pair of neutral Na and Re atoms in vacuum, lowest-energy state found, with respect to the isolated atoms by scalar-relativistic LDA (remark: not checked against measurements; lacks spin-orbit coupling, which matters here) => pair potential V(r) at r = 0.9 Å 145.1 eV, pair potential V(r) at r = 1 Å 93.53 eV, pair potential V(r) at r = 1.1 Å 60.53 eV, pair potential V(r) at r = 1.2 Å 39.60 eV, pair potential V(r) at r = 1.3 Å 26.21 eV, pair potential V(r) at r = 1.4 Å 17.09 eV